| crystal | symmetry | system | expt. | method | remark | result |
|---|---|---|---|---|---|---|
| Hf2ZrSnTe8 | P2/m | - | - | vdW-DF-C09 | - | density of states within about 0.4 eV of the Fermi level 0.362 states/eV per atom |
| wurtzite GaP | P63mc | -1% biaxial strain in the (10-10) plane | - | DFT (LDA) | - | energy relative to the unstrained cell 2.552 meV/atom; mean in-plane stress, positive in tension -1.989 GPa |
| CdMn3Rh8O16 | P-4m2 | - | - | PBE+U | - | magnetic moment 0.18 μB/atom |
| Pb2SSe | - | sheet, biaxial in-plane strain ε = +0.5% | - | vdW-DF-cx | doubtful | electron affinity 3.07 eV |
| delta-V2O5 | - | - | V2O5 (Pmmn): formation enthalpy = -2.31 eV/atom (298 K) | DFT (LDA) | - | formation energy -2.71 eV/atom |
| Ba2SrPbHf4O12 | I4/mmm | - | - | DFT-PBE | - | volume 14.5 Å³/atom |
| LiInO2 | I41/amd | - | - | DFT-PBEsol | without LO-TO splitting | highest zone-center phonon 544 cm-1 |
| GaAlN2 | P3m1 | P3m1 order with 50% unlike pairs | - | hybrid DFT (HSE06) | doubtful: it includes the strain energy of another functional's geometry | energy relative to the P3m1 order with 33% unlike pairs 0.607 meV/atom |